DFT results

| Compound | Symmetry | Method | ΔH_f [eV per atom] |
|---|---|---|---|
| C3Mo2Nb3W | P3m1 | PBE | -0.35 |
| ordered Mg2Sn0.5Ge0.5 | P4/mmm | SevenNet-l3i5 (machine-learned potential) | -0.22 |
| As2Ga4P3Sb | R3m | AM05 | -0.16 |
| GaIn2P2Sb | P3m1 | PBE+D3(BJ) | -0.13 |